Computed values

According to DFT (r2SCAN), a neutral C vacancy (VC) (site 1 of 4) in ordered Sn0.5Si3Ge1.5C2 [Cm] (supercell of 42 atoms) (remark: doubtful: a label or description may not fit the structure that was computed) has an average outward displacement of the defect's nearest neighbors of -0.246 Å.